DFT results

Task: estimate the DFT (r2SCAN) result for CdSn5Te2S4 (C2/m) (remark: doubtful: the cell and its end members may not have kept one structure).
Answer: formation energy referenced to the C2/m phases of CdSn5Te6 and CdSn5S6 40.89 meV atom⁻¹